With PBE, we obtain for ordered Mg0.5Zn0.5Sc2O4 (F-43m) a static permittivity of 16.8.
With PBE, we obtain for ordered AlP0.5As0.25Sb0.25 (R3m) (remark: doubtful) a static permittivity of 11.6.
With PBE, we obtain for HfSiC2 (P3m1) (-1% biaxial strain in the (11-20) plane) (remark: doubtful) a static permittivity of 18.6.
Calculations on ordered Hf0.5Zr0.5O2 (Cmmm) (uniaxial [100] strain of +1%) with PBEsol yield a static permittivity of 31.0. As measured, Hf0.5Zr0.5O2 (alloy, Pca21) has a static permittivity of 33.66 (at 100 kHz, 12 nm ALD ferroelectric film between TiN electrodes, annealed at 500 °C, from butterfly-shaped voltage sweep, capacitance-voltage).
With PBEsol, we obtain for HfO2 (P42/nmc) (+0.5% biaxial strain in the (001) plane) a static permittivity of 79.4. In the lab, unstrained HfO2 (phase not stated) shows a static permittivity of 25 (298 K).
With PBE, we obtain for wurtzite aluminium nitride (biaxially strained by -3% in the (11-20) plane) a static permittivity of 8.5. Experiment gives unstrained AlN (wurtzite, P63mc) a static permittivity of 9 (at 1 MHz).
With PBE, we obtain for Sr2NCl (R-3m) a static permittivity of 15.9.
With LDA, we obtain for potassium acid fluoride (I4/mcm) (uniaxial [100] strain of +1.5%) a static permittivity of 5.3.
Calculations on wurtzite aluminium arsenide (+3% shear deformation between [0001] and [11-20]) with LDA yield a static permittivity of 11.5. Experimentally, unstrained AlAs (zincblende, F-43m) has a static permittivity of 10.16.
Calculations on 4H-carborundum (P63mc) (+1% (0001) biaxial strain, out-of-plane dimension fixed) with PBEsol yield a static permittivity of 10.7. Experimentally, SiC (4H, P63mc) has a static permittivity of 10 (298 K, undoped).
With PBE+D3(BJ), we obtain for ordered W0.5Mo0.5S2 (Pm) (biaxially strained by +0.75% in the (001) plane) a static permittivity of 12.6.
With PBEsol, we obtain for Rb2Ni3S4 (Fmmm) (-2.25% [010] uniaxial strain, lateral dimensions fixed) (remark: doubtful) a static permittivity of 10.0.